Zr4TiN5 (space group R-3m) was studied in TPSS, where its mean density of states in a window of roughly ±0.2 eV centred on E<sub>F</sub> equals 0.343 states/eV per atom.